When tetragonal Pb6MgSe7 (space group I4/mmm, no. 139) is calculated with SevenNet-0 (machine-learned potential), the bulk modulus is 40 GPa.
When rhombohedral TeSeO6 (space group R-3, no. 148) ((1+1) SL) is calculated with PBEsol, the bulk modulus is 113 GPa.
We ran r2SCAN on cubic Mg2AuAg (space group Fm-3m, no. 225) and found that its bulk modulus is 84 GPa.
We ran r2SCAN on GaAlP2 (space group P2/m) and found that its bulk modulus is 81 GPa.
When tetragonal AgGa4AlSe8 (space group P-42m, no. 111) is calculated with PBEsol, the bulk modulus is 39 GPa.
When triclinic Ca2C4N4Se3S (space group P1, no. 1) is calculated with MACE-MPA-0+D3(BJ) (machine-learned potential), the bulk modulus is 29 GPa.
We ran PBEsol on tetragonal La2CuGaAl6 (space group P4mm, no. 99) and found that its bulk modulus is 82 GPa.
We ran MACE-MPA-0 (machine-learned potential) on monoclinic Mg2CdZnS4 (space group Cm, no. 8) and found that its bulk modulus is 57 GPa.